Computed values

PET-OMat-S (machine-learned potential) run on CoAg6Al (P4/mmm) finished: elastic Debye temperature = 224.1 K
PBEsol run on Cs2CuAuI6 (I4/mmm, no. 139) finished: elastic Debye temperature = 105.6 K
PBEsol run on BeMg3S4 (I-42m, no. 121), cell parameters taken from BeCd3S4 finished: elastic Debye temperature = 422.2 K
r2SCAN run on CoAg2Sn4 (C2/m) finished: elastic Debye temperature = 260.2 K
r2SCAN run on La3AuO6 (P2/m, no. 10) finished: elastic Debye temperature = 307.9 K
r2SCAN run on Ca2Sn3O8 (C2/m, no. 12) finished: elastic Debye temperature = 438.7 K
PBEsol run on BeCdSe2 (I-42d, no. 122) finished: elastic Debye temperature = 278.9 K
PBEsol run on NbMoC2 (P-6m2, no. 187) finished: elastic Debye temperature = 683.5 K